DFT results

AsBiKRb5 in P3m1 was studied in SCAN+rVV10, where its enthalpy of mixing ΔH_mix from the P-6m2 end members K6AsBi and Rb6AsBi equals 7.827 meV atom⁻¹.